Crystal; Space group; Case; Functional; Remark; Mean electron mass [m_e]
Mg3Zn3SSe5; Cm, no. 8; superlattice period 1 + 1; r²SCAN; -; 0.17
ordered Ga0.5Al0.5P; P-4m2, no. 115; -; GGA-PBE; doubtful; 0.43
H2Cd2O2BrCl; P3m1, no. 156; superlattice period 3 + 3; GGA-PBEsol; -; 0.28
ordered CdTe0.25S0.25Se0.5; P3m1, no. 156; superlattice period 1 + 1; r2SCAN+rVV10; -; 0.09
ordered Al0.5Ga0.5N; P3m1, no. 156; superlattice period 1 + 1; GGA-PBEsol; -; 0.22
YBiSc2O6 (yttrium bismuth scandium oxide); P-3m1, no. 164; superlattice period 1 + 1; GGA-PBE; -; 0.48
A-type Y2O3; -; -; GGA-PBEsol; -; 0.78
AlBN2; P3m1, no. 156; -; GGA-PBEsol; -; 0.49
ScGaInN3 (scandium gallium indium nitride); Pm, no. 6; superlattice period 1 + 1; AM05; -; 0.21
matlockite-type BaFBr; -; -; GGA-PBEsol; -; 0.51
TiSnSe4; P2221; 2 + 2 superlattice; LAK; -; 0.60
ordered KCl0.5Br0.5; R-3m, no. 166; -; LDA; -; 0.38
ScGaAlBP4; Pm, no. 6; superlattice period 1 + 1; GGA-PBE; -; 0.46
CsAlF4 (cesium aluminum fluoride); I-4m2, no. 119; -; r²SCAN; -; 0.54
MgZnPI; Pm; 1 + 1 superlattice; GLLB-SC; -; 0.26
ordered KCl0.5I0.25Br0.25; P2/c, no. 13; superlattice period 2 + 2; GGA-PBE; -; 0.41
ordered CdSe0.5Te0.5; P-4m2, no. 115; -; WC; -; 0.04
LaYLuAlO6; R3, no. 146; superlattice period 1 + 1; r²SCAN; -; 0.63
SnMgGe2N4; Cm; -; GGA-PBEsol; -; 0.56
YNbO4 (yttrium niobium oxide); P2/c, no. 13; -; GGA-PBEsol; -; 1.78
Na2TaNbO6; R3; -; GGA-PBE; doubtful: the result may have an error that comes from the set-up or the analysis; 0.72
LaYBr6 (lanthanum yttrium bromide); P-6, no. 174; -; LDA; -; 1.74
HgZnS2; P63mc; -; GGA-PBEsol; -; 0.06
ScBN2; P3m1, no. 156; -; GGA-PBE; doubtful; 0.97
ordered Ta0.5Nb0.5N; Imm2, no. 44; superlattice period 1 + 1; GGA-PBEsol; -; 0.45
Ga2Al2AsP2Sb; Pm; -; PBE+D3(BJ); -; 0.16
HfSnGeSiO8; Cmmm, no. 65; superlattice period 2 + 2; GGA-PBEsol; -; 0.34
BiScO3 (bismuth scandium oxide); R3m, no. 160; -; r²SCAN; -; 0.48
ordered ZnTe0.5Se0.5; P3m1, no. 156; -; rev-vdW-DF2; -; 0.08
2H-CuGaO2; -; -; r²SCAN; -; 0.48
In3Ga3P5As; Cm, no. 8; superlattice period 1 + 1; GGA-PBEsol; -; 0.06
Al2AsPS4Se4; P-4; 2 + 2 superlattice; PBE+rVV10L; -; 1.03